Calculated properties

NdRbTe4 (P4/nbm, No. 125) | r2SCAN+rVV10 | ρ: 5.65 g/cm³ | formation energy with respect to competing phases: -1 meV/atom